First-principles data

M'-LuTaO4 [P2/c], (010) surface | band alignment (HSE06, as a correction to r2SCAN) | HSE06 conduction band offset relative to cubic SiC: 1.27 eV | HSE06 VBO for holes coming from cubic SiC: 2.29 eV | HSE06 minimum band offset with respect to cubic SiC: 1.27 eV